Computed values

DFT (r2SCAN) gives hexagonal Y3Mg3PdZn2 (P-62m) a reflectance (450 nm) of 46 %, a reflectance (550 nm) of 68 %, a reflectance (633 nm) of 68 % and a reflectance (650 nm) of 65 %.
DFT (r2SCAN) gives orthorhombic YRhAl3 (Pnma) a reflectance (450 nm) of 41 %, a reflectance (550 nm) of 42 %, a reflectance (633 nm) of 53 % and a reflectance (650 nm) of 54 %.
DFT (r2SCAN) predicts that trigonal Sc3ZrC2Te2 (P3m1) has a reflectance (450 nm) of 35 %, a reflectance (550 nm) of 39 %, a reflectance (633 nm) of 41 % and a reflectance (650 nm) of 41 %.
DFT (r2SCAN) gives rhombohedral Mn2Co4GaGe (R-3m) a reflectance (450 nm) of 54 %, a reflectance (550 nm) of 48 %, a reflectance (633 nm) of 43 % and a reflectance (650 nm) of 43 %.